Simulation summary

- Nb3Sb5O15 (100) surface (Pnc2, No. 30): DD-RSH-CAM, as a correction to r²SCAN+rVV10 (remark: the crystal distorts in a learned potential) ionization energy (IE) calculated with the DD-RSH-CAM hybrid functional 4.92 eV, DD-RSH-CAM electron affinity 1.53 eV
- Nb6Sn5 (Immm, No. 71): r²SCAN total magnetic moment per atom 0.00 μB per atom
- CdAlBiTe (R3m, No. 160): HSE06+D3 E_f -0.20 eV atom⁻¹
- SrCaNi2Zn2 (Pmc2_1, No. 26): r²SCAN E_f -0.14 eV atom⁻¹
- Mg16Sn16BiAs16P15 (C2): HSEsol calculated electronic band gap E_g with SOC included 1.39 eV, crystal density 4.15 g/cm^3, E_hull (compound itself excluded from the hull) 22 meV/atom
- Li2HfSe2S (Immm, No. 71): r²SCAN+rVV10 compression modulus 50 GPa
- Fe3Ni4Al (I4/mmm, No. 139): r²SCAN largest atomic magnetic moment 3.02 μB, saturation magnetisation μ_0M_s 1.41 T, absolute value of the spin polarization at E_F 36 %, energy of the lowest non-ferromagnetic order relative to the ferromagnetic state 37 meV per magnetic atom
- strontium pyroniobate (010) surface (Cmc2_1, No. 36): r²SCAN H2O adsorption energy (ΔE_ads) at a cationic metal or metalloid center -0.68 eV, CO adsorption energy (ΔE_ads) at a cationic metal or metalloid center -0.24 eV, cation-site adsorption energy of CO relative to that of H2O 0.44 eV
- AlMoO3 (P2_1/m, No. 11): r²SCAN+U+rVV10 compression modulus 122 GPa
- Gd3Pd4Si4 (011) surface (Immm, No. 71): r²SCAN+rVV10 surface energy 1.73 J/m^2
- Sc5Se2 (311) surface (C2/c, No. 15): r²SCAN surface energy 1.05 J/m^2
- Sb8Te9 (R-3m): r²SCAN total magnetic moment per atom 0.00 μB per atom
- Y3Ni3Si (C2/m): r²SCAN E_f -0.54 eV atom⁻¹
- La3Pt4Al4 (Immm): r²SCAN elastic shear modulus 37 GPa, Young's modulus E 100 GPa
- SrZrTeO6 (0001) surface (P312, No. 149): HSE06, as a correction to r²SCAN EA (HSE06) 1.64 eV, IP (HSE06) 6.22 eV
- Hg3BeSe4 (I-42m, No. 121): G0W0 with spin-orbit coupling calculated E_g 0.65 eV
- Ru3Al2Ge (Cmmm, No. 65): r²SCAN total magnetic moment per atom 0.00 μB per atom
- Sr4Sb2Te (I-42d), (001) surface: r²SCAN surface energy 0.63 J/m^2
- MgCo6P4 (P-6m2, No. 187): r²SCAN crystal density 6.78 g/cm^3, E_hull (compound itself excluded from the hull) -7 meV/atom, cohesive energy per atom 4.50 eV atom⁻¹, DOS at E_F 0.40 per eV per atom
- Ra4SrAu2O8 (I4/mmm): HSE calculated E_g 2.47 eV
- NbFe6Ge6 (P6/mmm, No. 191): r²SCAN compression modulus 148 GPa
- wurtzite-stannite copper cadmium germanium sulfide (010) surface: HSE06, as a correction to r²SCAN+rVV10 IP (HSE06) 5.80 eV, EA (HSE06) 4.09 eV
- AgHgGaS3 (Cm, No. 8), neutral Vac_{Ag}: r²SCAN vacancy-induced change in total magnetic moment 0.00 μB
- BiSb7Te12 (C2/m): r²SCAN elastic shear modulus 14 GPa, Young's modulus E 35 GPa
- Sb7O6F9 (Aem2, No. 39): r²SCAN compression modulus 20 GPa
- BiSbTe3 (R3m, No. 160), scheme: MBD-FI, parts: layers: HSE06 without dispersion (on r²SCAN+rVV10's structures) HSE06 interlayer binding energy without van der Waals correction 1.5 meV/Å²
- CdC4N2H14Cl4 (P2_1/c, No. 14): r²SCAN+D4 elastic shear modulus 8 GPa, Young's modulus E 21 GPa
- Ba3Pd2Bi3 (Cmcm, No. 63): r²SCAN+rVV10 E_f -0.89 eV atom⁻¹
- pyrochlore lutetium titanate (Fd-3m, No. 227): r²SCAN volume per atom 11.4 Å3/atom
- Pd17In4Se4 (120) surface (I4/m, No. 87): r²SCAN electron work function 4.69 eV
- MgHg2Cd2Se5 (I-4m2, No. 119): r²SCAN+rVV10 volume per atom 28.1 Å3/atom
- Pt7Sn8TcS8 (P1, No. 1): r²SCANh E_f -0.62 eV atom⁻¹